DFT results

Calculations on cadmium at the silver position in monoclinic CsAgTeS3 (space group P21/c, no. 14) (1/4 substitution) with DD-RSH-CAM yield a computed energy gap between occupied and unoccupied states of 0.000 eV and a largest on-site spin moment of 0.154 Bohr magnetons. With rev-vdW-DF2, we obtain for sodium at the rubidium position in trigonal Cs3RbK2Bi2 (space group P3m1, no. 156) (1/4 substitution) a computed energy gap between occupied and unoccupied states of 0.019 eV. Calculations on chlorine at the tellurium position (site 1 of 2) in monoclinic Sb4Te2Se (space group C2/m, no. 12) (1/12 substitution) with HSE06+D3(BJ) yield a computed energy gap between occupied and unoccupied states of 0.000 eV. Calculations on a neutral selenium interstitial in cubic Y4ZnSe3 (space group Pm-3m, no. 221) (32 atoms per supercell) with vdW-DF3-opt2 yield a computed energy gap between occupied and unoccupied states of 0.000 eV. Calculations on a sheet of HfZrSnSe6 with HSE06 yield a computed energy gap between occupied and unoccupied states of 0.832 eV. Calculations on ruthenium at the silver position (site 2 of 2) in monoclinic Ag2ZnSiO4 (space group Pc, no. 7) (doped with 25% ruthenium) with LDA (remark: doubtful: the moment doesn't fit the electron count, so bands are partly filled on this k-mesh) yield a computed energy gap between occupied and unoccupied states of 0.000 eV. With r2SCAN, we obtain for iron at the aluminum position (site 4 of 4) in trigonal In2Al4N3P3 (space group P3m1, no. 156) (1/12 substitution) (remark: doubtful: the moment doesn't fit the electron count, so bands are partly filled on this k-mesh) a computed energy gap between occupied and unoccupied states of 0.000 eV. With HSE06, we obtain for Bi substituting for Te in MgZn3Se3Te (space group P3m1) (1 in 4) a computed energy gap between occupied and unoccupied states of 0.000 eV. With HSE06, we obtain for zinc at the iron position in tetragonal La2FeAlO6 (space group I4/m, no. 87) (1/4 substitution) (remark: not the ground state) a computed energy gap between occupied and unoccupied states of 1.509 eV, a cell spin magnetic moment of 14 Bohr magnetons and a largest on-site spin moment of 4.137 Bohr magnetons. With HSE06, we obtain for neutral antisite arsenic on the aluminum sublattice (site 1 of 2) in trigonal Ga2Al2As3Sb (space group P3m1, no. 156) (32 atoms per supercell) a computed energy gap between occupied and unoccupied states of 0.060 eV. With GW (G₀W₀@r2SCAN), we obtain for bismuth at the silicon position (site 1 of 2) in two-layer pseudowollastonite (calcium metasilicate) (space group C2/c, no. 15) (1/6 substitution) a computed energy gap between occupied and unoccupied states of 3.323 eV. With LDA, we obtain for tin at the bismuth position in tetragonal Ga2SbBi (space group P-4m2, no. 115) (1/8 substitution) a computed energy gap between occupied and unoccupied states of 0.000 eV. Calculations on tetragonal Ti11PbAl4O2 (space group P4mm, no. 99) (middle impurity pair) with r2SCAN+rVV10 yield a computed energy gap between occupied and unoccupied states of 0.000 eV. With PBEsol, we obtain for monoclinic YSc2In3Se6 (space group C2/m, no. 12) a computed energy gap between occupied and unoccupied states of 0.028 eV and a computed widest band gap in the vicinity of the Fermi level of 0.309 eV. Calculations on bismuth at the selenium position in fischesserite Ag3AuSe2 (1/8 substitution) with r2SCAN yield a computed energy gap between occupied and unoccupied states of 0.000 eV. With HSE06, we obtain for Ge substituting for Ga (site 4 of 7) in Ga7AlP2Sb6 (space group Cm) (1 in 21) (remark: doubtful: a hybrid seldom loses a moment, so this one has probably kept a false state from its start) a computed energy gap between occupied and unoccupied states of 0.000 eV, a cell spin magnetic moment of 0.000 Bohr magnetons and a largest on-site spin moment of 0.000 Bohr magnetons. With HSE03, we obtain for niobium at the zirconium position (6-fold site) in orthorhombic Zr3Ge2SiN8 (space group Imm2, no. 44) (1/6 substitution) a computed energy gap between occupied and unoccupied states of 0.974 eV, a cell spin magnetic moment of 1 Bohr magnetons and a largest on-site spin moment of 0.274 Bohr magnetons. Calculations on a neutral vacancy on the manganese sublattice in tetragonal Fr2MnCl4 (space group I4/mmm, no. 139) (28 atoms per supercell) with LC-ωPBE yield a computed energy gap between occupied and unoccupied states of 6.515 eV, a cell spin magnetic moment of 3 Bohr magnetons and a largest on-site spin moment of 4.601 Bohr magnetons. Calculations on hydrogen at the oxygen position (site 3 of 4) in monoclinic monocalcium aluminate (space group P21/m, no. 11) (doped with 12.5% hydrogen) with DD-RSH-CAM (remark: doubtful) yield a computed energy gap between occupied and unoccupied states of 1.228 eV. With r2SCAN, we obtain for indium at the cadmium position in stannite Cu2CdSnTe4 (1/4 substitution) a computed energy gap between occupied and unoccupied states of 0.000 eV. Calculations on germanium at the arsenic position in a sheet of AsP (doped with 25% germanium) with HSE06 yield a computed energy gap between occupied and unoccupied states of 0.000 eV. With HISS, we obtain for La6P3As2Bi (space group P-1) a computed energy gap between occupied and unoccupied states of 0.000 eV. Calculations on iridium at the aluminum position in zincblende aluminium phosphide (1/27 substitution) with r2SCAN+D3(BJ)-ATM yield a computed energy gap between occupied and unoccupied states of 0.000 eV. With r2SCAN, we obtain for ruthenium at the germanium position in ilmenite-type magnesium metagermanate (space group R-3, no. 148) (doped with 25% ruthenium) a computed energy gap between occupied and unoccupied states of 0.397 eV.